corundum-type Ti2O3 in R-3c, (0001) surface, 9.3 Å film | LDA (remark: doubtful: it includes the strain energy of another functional's geometry) | surface energy 2.08 J m-2
α-tungsten monoboride(110) slab in I4$_{1}$/amd, film thickness 5.6 Å | PBE | nearest-neighbor distance averaged over all atoms 2.073 Å | film thickness measured between the outermost atomic centers 4.490 Å | smallest interatomic separation 1.821 Å
Fe$_{3}$Ni$_{2}$(10-11) slab in R-3m, film thickness 9.9 Å | r2SCAN (remark: doubtful: it includes the strain energy of another functional's geometry) | surface energy 2.52 J m-2
GeSiO$_{4}$ in Cmmm | HSE03 | computed direct gap E$_{g}$,dir 4.841 eV